Q: What does DD-r2SCANH with spin-orbit coupling give for Fe4GeC12O12S4 (P-1, No. 2)?
A: The calculated band-gap energy is 4.63 eV.

Task: estimate the HSE result for In3SbTe3 (Cm, No. 8).
Answer: calculated band-gap energy 0.76 eV

Q: What does HSE give for Zn3CoFe8O16 (P-4m2, No. 115)?
A: The calculated band-gap energy is 2.63 eV.

Q: What does r²SCAN give for HfB2O5 (P21/c)?
A: The calculated band-gap energy is 5.01 eV.

Q: What does r2SCAN+rVV10 give for Cd2Sn2SbP3 (C2)?
A: The calculated band-gap energy is 0.46 eV.

Q: What does HSE give for TaVO5 (Pnma, No. 62)?
A: The calculated band-gap energy is 3.55 eV.

Task: estimate the r²SCAN result for Hf4Os7Ge6 (Im-3m).
Answer: calculated band-gap energy 0.00 eV

Task: estimate the G0W0 with spin-orbit coupling result for zinc-blende BeTe.
Answer: calculated band-gap energy 2.96 eV
Measurements on it find a band gap of 2.8 eV.